Calculated properties

At the rev-vdW-DF2 level, AlHCl₂* → AlCl₂* + H* on Ru(0001) (remark: this method puts whole depositions too far uphill) shows a reaction energy for separately adsorbed reactants and products of 0.03 eV. At the r²SCAN+rVV10//rev-vdW-DF2 level, the reaction Mo(CH2CHCH2)Cp(CO)2* + H* → MoCp(CO)2* + CH3CHCH2* on Mo(111) (remark: this method puts whole depositions too far uphill) shows a reaction energy for separately adsorbed reactants and products of -1.33 eV. At the RPBE//rev-vdW-DF2 level, cleavage of a bond to H in SiH₂N(C(CH₃)(NCH₃))(CH₃)* forming SiHN(C(CH₃)(NCH₃))(CH₃)* and H* on cobalt (0001) (remark: not checked against measurements) shows a reaction energy for separately adsorbed reactants and products of -0.13 eV. According to HSE06-D3(BJ)//r²SCAN+rVV10, the reaction [C2H3O2]* + Ru(EtCp)(NC4H4) → EtCp* + [C2H3O2]Ru(NC4H4) (Ru(EtCp)(NC4H4) = (ethylcyclopentadienyl)(pyrrolyl)ruthenium) at a full inhibitor layer of acetic acid (bound by AcOH + OH* → C2H3O2* + H2O; 3.4 per nm²) on amorphous SiO2 with 4.1 OH per nm² (1.45 nm² cell) (remark: not checked against measurements; one patch of a glass that a learned potential made; the by-product is still bonded; the slab has a lower form) has an energy of the byproduct-bound intermediate relative to the separated reactants of 1.62 eV. At the RPBE//rev-vdW-DF2 level, the reaction O2* → 2 O* on Sc/Si-terminated ScSi(010) (axes c < a < b) (remark: not checked against measurements; the program warned about an electronic state) shows a reaction energy for separately adsorbed reactants and products of -3.91 eV. At the RPBE//rev-vdW-DF2 level, the surface reaction TaNF₃(ads) → TaF₃(ads) + N(ads) on ε-TaN(101̄1) with N termination (remark: this method puts whole depositions too far uphill) shows a reaction energy for separately adsorbed reactants and products of 0.80 eV. At the optB88-vdW//rev-vdW-DF2 level, CHNH₂* → CNH₂* + H* on the Al-terminated Al₃Ti(110) surface (remark: not checked against measurements) shows a reaction energy for separately adsorbed reactants and products of 0.15 eV. At the r²SCAN+rVV10 level, the reaction [C6H6N]* + Mo(PhEt)2 → [C6H6N]Mo(PhEt)* + PhEt (Mo(PhEt)2 = bis(ethylbenzene)molybdenum) at a full inhibitor layer of aniline (bound by aniline + OH* → C6H6N* + H2O; 4.5 per nm²), less one molecule per cell, on amorphous Al2O3 with 7.2 OH per nm² (1.11 nm² cell) (remark: not checked against measurements; one patch of a glass that a learned potential made; the slab has a lower form) shows a net reaction energy with reactants and products at infinite separation of 1.18 eV. According to rev-vdW-DF2, CH₂C(CH₂)OH* → CH₂C(CH)OH* + H* on Ir(111) (remark: not checked against measurements) has a reaction energy for separately adsorbed reactants and products of -0.06 eV. At the optB88-vdW//rev-vdW-DF2 level, the Rh(CH₃)(PF₃)₂ + H → Rh(PF₃)₂ + CH₄ reaction with all species adsorbed on Al/Rh-terminated RhAl(110) (remark: this method puts whole depositions too far uphill) shows a reaction energy for separately adsorbed reactants and products of -0.84 eV. According to optB88-vdW//rev-vdW-DF2, cyclo[CCH(O)CH₂CH₂CCHCHCH]* → CCHCHCHCCH₂CH₂CHO* on Rh(111) (remark: not checked against measurements) has a reaction energy for separately adsorbed reactants and products of -0.03 eV. At the optB88-vdW//rev-vdW-DF2 level, H transfer from adsorbed SiH₂I to the Ni/Si-terminated NiSi(010) surface (unit cell with b < a < c) to give SiHI* and H* (remark: not checked against measurements) shows a reaction energy for separately adsorbed reactants and products of -0.63 eV. At the r²SCAN+rVV10//rev-vdW-DF2 level, the surface reaction cyclo[CH(O)CH₂CHCHCHCH₂CH₂CH](ads) → cyclo[CH₂CH₂CHCHCH₂CHCHCH](ads) + O(ads) on Cu(111) (remark: not checked against measurements) shows a reaction energy for separately adsorbed reactants and products of -0.06 eV. At the ωB97M-V//r²SCAN+rVV10 level, the reaction O-H* + HfCp(NMe2)3 → O-Hf(C5H5)(NMe2)2* + HNMe2 (HfCp(NMe2)3 = (cyclopentadienyl)tris(dimethylamido)hafnium) at a full inhibitor layer of ethanethiol (bound by EtSH + OH* → C2H5S* + H2O; 3.3 per nm²), less one molecule per cell, on amorphous HfO₂ surface with an OH density of 6.7 nm⁻² (surface cell area 1.19 nm²) (remark: not checked against measurements; a spectator ligand has slipped on or left its metal; one patch of a glass that a learned potential made) shows a ΔEr for forming the adsorbed products from the non-interacting reactants of -1.10 eV. At the rev-vdW-DF2//r²SCAN+rVV10 level, the reaction SiH3Cl → SiH3* + Cl* (opening one of the surface's Si-Si bonds) on Si(100)-(2×1) with two Cl per dimer, one on each dimer atom (surface cell area 1.18 nm²) (remark: not checked against measurements) shows a ΔEr for forming the adsorbed products from the non-interacting reactants of 1.50 eV. At the RPBE//rev-vdW-DF2 level, the reaction CHNH* → CNH* + H* on Si/Ti-terminated Ti5Si3(0001) (remark: not checked against measurements; its magnetic state may differ from rev-vdW-DF2's; the program warned about an electronic state) shows a reaction energy for separately adsorbed reactants and products of -0.53 eV. According to optB88-vdW//rev-vdW-DF2, the reaction CH3CH(CH3)O* → CH3C(CH3)O* + H* on N/Ti-terminated TiN(100) (remark: not checked against measurements) has a reaction energy for separately adsorbed reactants and products of 1.21 eV. According to rev-vdW-DF2//r²SCAN+rVV10, the reaction [C6H13S]* + HfCl4 → Cl* + [C6H13S]HfCl3 at a full inhibitor layer of hexanethiol (bound by HexSH → C6H13S* + ½ H2; 6.1 per nm²), less one molecule per cell, on pristine W(110) (surface cell area 1.48 nm²) (remark: not checked against measurements; the reference layer relaxed to a lower form) has a net reaction energy with reactants and products at infinite separation of 2.26 eV. According to rev-vdW-DF2//r²SCAN+rVV10, the reaction C2H5* → H* + C2H4(g) (β-hydride elimination; the group's β H atom goes to a surface As atom that is bonded to its site) at a threefold atom at the trench's edge and the dimer atom that it bears (Ga-C2H5 and bare As) on otherwise clean GaAs(001) with the β2(2×4) reconstruction (2.55 nm² supercell) (remark: not checked against measurements) has an overall reaction energy, products separated of 1.44 eV, a ΔEr to the adsorbed product state, prior to desorption of 1.17 eV and a desorption energy E_des (gaseous product) of 0.28 eV. At the r²SCAN+rVV10 level, the reaction N-H* + Ru(dmpd)2 → N-Ru(dmpd)* + Hdmpd (Ru(dmpd)2 = bis(2,4-dimethylpentadienyl)ruthenium) on amorphous Si₃N₄ with 4.3 NH₂ and 4.3 NH per 100 Å² of surface (surface cell area 1.16 nm²) (remark: not checked against measurements; its edge-sharing tetrahedra may be unusually reactive; one patch of a glass that a learned potential made; the slab has a lower form) shows a ΔEr for forming the adsorbed products from the non-interacting reactants of -0.19 eV, a net reaction energy with reactants and products at infinite separation of 1.30 eV, an annealed-surface reaction energy, separated reactants to separated products of 1.19 eV and a desorption energy E_des of the gas-phase product of 1.50 eV. According to HSE06-D3(BJ)//r²SCAN+rVV10, the reaction N-H* + TiCl4 → N-TiCl3* + HCl (first ligand exchange) on AlN(10-10), with one NH2 on each top Al and one H on each top N (0.93 nm² cell) (remark: not checked against measurements; other bonds change too) has a net reaction energy including product desorption, from separated reactants to separated products of -0.99 eV, an E_rxn with the gaseous product still adsorbed, relative to the separated reactants of -2.62 eV and a desorption energy E_des (gaseous product) of 1.63 eV. At the rev-vdW-DF2 level, the reaction Ti(C6H6)2* → Ti(cyclo[CCHCHCHCHCH])(C6H6)* + H* on Si-terminated C49-TiSi2(021) (axes a < c < b) (remark: this method puts whole depositions too far uphill) shows a reaction energy for separately adsorbed reactants and products of -1.40 eV.